DFT results

N4 Si3 [P6₃/m], beta-Si₃N₄ structure type, [0001] compression test, cell otherwise relaxed
functional: r2SCAN
remark: not checked against measurements; in r2SCAN an instability sets in before the peak
σ_ideal/E: 0.505